Simulation summary

compound; symmetry; case; theory; remark; result
GaIn2N2As; Imm2, no. 44; -; PET-OMAD-S (machine-learned potential); -; lowest optical phonon at the zone centre (negative if imaginary) 74.29 cm⁻¹
Y6SiC2Pb; P4/mmm, no. 123; -; DFT (LDA); -; energy of formation -0.61 eV/atom
In2GaAlAs4; Pm; -1% biaxial strain in the (001) plane; DFT-PBE; -; volume 26.2 Å³/atom
HfTaCSi; R3m; -; DFT-PBE; -; energy of formation -0.56 eV/atom
calcium osmium sulfide CaOsS3; Pnma, no. 62; -; DFT-PBE; -; "density 5.803 g/cm³; mean distance to the nearest neighbour 2.472 Å; lattice constant a 6.609 Å; lattice constant b 9.082 Å; lattice constant c 6.226 Å; shortest distance from Os to another atom 2.406 Å"
AuLi2AsS4; P-42m; -; DFT-PBEsol; doubtful: the gap is so narrow that the bands may be inverted; hole mass (harmonic mean over directions) 0.659 m_e
GeSiN2O; Cm, no. 8; -; DFT-PBEsol; -; volume 12.6 Å³/atom
lead zirconium titanium oxide Pb3ZrTi2O9; P4mm, no. 99; +0.75% biaxial strain parallel to (001); DFT-PBE; -; mean electron mass 0.95 m_e